DFT results

Task: estimate the r²SCAN+rVV10 result for the band of the Si-O stretch of OH bonded to Si (mixed with the bend of OH bonded to Si; motion of the slab's own bonds; the lower in wavenumber of 2 such; 2 modes per cell) at the reacting site before the step O-MoOCl3* + NH3 → O-MoOCl2(NH2)* + HCl (earlier: MoOCl4 binds at O-H and loses Cl as HCl) on α-cristobalite SiO2(101) with 4.9 single silanols per nm² (1.6 nm² cell) (remark: less sure, as it couples to atoms that were held).
Answer: share of the named motion in the band 47 %